Simulation summary

We ran PBEsol ΔSCF on r2SCAN+rVV10 geometries on a surface Al atom (bonded to 3 O, and to C of the adsorbate; 0.6 Å above the adsorbate-free surface's top heavy atom; one of 2 alike) beside reacted AlEt3 (split into C2H5Al (on O) and 2 × C2H5 (on Al)) on bare α-Al2O3(0001) (coverage 0.73 per nm²) (remark: its lab check passed, but had no case like this; its calibration, in a metal, may not carry over; other products may be lower) and found that its core-level Al 2p3/2 binding energy (from the vacuum level of the adsorbate-free surface, calibrated to one measured line) is 77.40 eV.